Calculated properties

Formula, Symmetry, Theory, Remark, Result
Fe31Si, Fm-3m, r2SCAN meta-GGA, -, largest atom-resolved magnetic moment 2.81 Bohr magnetons; saturation magnetisation μ_0M_s 2.51 T; absolute DOS spin polarization at EF 62 %; energy by which FM order is favored over the best competing order 79 meV per magnetic atom
Co5B2P, "I4/mcm, No. 140", r2SCAN+rVV10, -, largest atom-resolved magnetic moment 1.23 Bohr magnetons; saturation magnetisation μ_0M_s 0.90 T; absolute DOS spin polarization at EF 33 %; energy by which FM order is favored over the best competing order 7 meV per magnetic atom
Ag3P2O7, "Imma, No. 74", r2SCAN meta-GGA, -, largest atom-resolved magnetic moment 0.39 Bohr magnetons; saturation magnetisation μ_0M_s 0.00 T; energy by which FM order is favored over the best competing order -32 meV per magnetic atom
La2Ni15Cu2, "R-3m, No. 166", r2SCAN meta-GGA, -, largest atom-resolved magnetic moment 0.59 Bohr magnetons; saturation magnetisation μ_0M_s 0.33 T; absolute DOS spin polarization at EF 69 %; energy by which FM order is favored over the best competing order 26 meV per magnetic atom
Mo6Fe7, "R-3m, No. 166", r2SCAN meta-GGA, -, largest atom-resolved magnetic moment 2.71 Bohr magnetons; saturation magnetisation μ_0M_s 0.00 T; absolute DOS spin polarization at EF 0.00 %; energy by which FM order is favored over the best competing order -25 meV per magnetic atom
Lu15Bi16ReO48, "P1, No. 1", r2SCAN meta-GGA, the magnetic order is undecided, largest atom-resolved magnetic moment 1.39 Bohr magnetons; saturation magnetisation μ_0M_s 0.02 T; energy by which FM order is favored over the best competing order 0.0 meV per magnetic atom
Hg8Zn3TiTe12, "P1, No. 1", r2SCAN+rVV10, the magnetic order is undecided, largest atom-resolved magnetic moment 1.43 Bohr magnetons; saturation magnetisation μ_0M_s 0.00 T; energy by which FM order is favored over the best competing order -2 meV per magnetic atom
PrUTe6, Amm2, r2SCAN+rVV10, 4f moments left out, largest atom-resolved magnetic moment 2.59 Bohr magnetons; saturation magnetisation μ_0M_s 0.00 T; absolute DOS spin polarization at EF 0.00 %; energy by which FM order is favored over the best competing order -8 meV per magnetic atom
Pb8Zr7MoO24, "Pm-3m, No. 221", r2SCANh, -, largest atom-resolved magnetic moment 1.05 Bohr magnetons; saturation magnetisation μ_0M_s 0.00 T
Pb27TiSn8Te36, "Pmm2, No. 25", r2SCAN+rVV10, -, largest atom-resolved magnetic moment 1.66 Bohr magnetons; saturation magnetisation μ_0M_s 0.01 T; energy by which FM order is favored over the best competing order 5 meV per magnetic atom
La7Ta8VO8N16, "P1, No. 1", HSE06 hybrid DFT, the magnetic order is undecided, largest atom-resolved magnetic moment 1.49 Bohr magnetons; saturation magnetisation μ_0M_s 0.04 T; energy by which FM order is favored over the best competing order 0.0 meV per magnetic atom
AgTiF6, "P-1, No. 2", r2SCAN meta-GGA, -, largest atom-resolved magnetic moment 0.61 Bohr magnetons; saturation magnetisation μ_0M_s 0.00 T; energy by which FM order is favored over the best competing order -5 meV per magnetic atom